Compound; Symmetry; Theory; Formation energy [eV/atom]
InNbO₄ (indium niobate); Cmcm; HSE06 hybrid DFT; -2.22
RbKAuAs; Amm2; r2SCAN+D3(BJ); -0.61
AuCu₄Ag; F4̄3m; r2SCAN meta-GGA; 0.03
ScZn₃; Pm3̄m; r2SCAN+SOC; -0.27